DFT results

Compound & Space group & System & Theory & Remark & Isotropic ²⁹Si hyperfine coupling a [MHz] & Axial ²⁹Si hyperfine coupling b (A∥ = a + 2b) [MHz] \\
\hline
diamond cubic Si & Fd-3m & interstitial C, charge +1, spin 1/2, about C2v symmetry, nucleus: Si with 1 C at 1.85 Å and 3 Si at 2.34 to 2.45 Å, 1.85 Å from the atom with the most spin, mean of 2 alike & HSE06 & the isotropic part lacks core polarization & 32.0 & 0.42 \\